DFT results

Within r2SCAN meta-GGA, the (31-3) surface of Mn2Pd5Au5 (space group C2/m) is found to have a *CO adsorption energy ΔE from r2SCAN of -1.348 eV. The (301) surface plane of Mn1 Pt8 (space group I4/mmm) was studied in r2SCAN meta-GGA, where its *CO adsorption energy ΔE from r2SCAN equals -1.864 eV. The (11-20) surface of Sr3Pt2 (space group R-3) (slab: large) was studied in r2SCAN meta-GGA, where its *CO adsorption energy ΔE from r2SCAN equals -1.727 eV. The (110) surface plane of B2 nickel monoaluminide was studied in r2SCAN meta-GGA, where its *CO adsorption energy ΔE from r2SCAN equals -1.21 eV. Within r2SCAN meta-GGA, the (100) surface of rock-salt TaC (space group Fm-3m) (slab: large) is found to have a *CO adsorption energy ΔE from r2SCAN of -0.856 eV. Within r2SCAN meta-GGA, the (312̄) surface plane of K1 La4 Se5 (space group C2/m) is found to have a *CO adsorption energy ΔE from r2SCAN of -0.86 eV.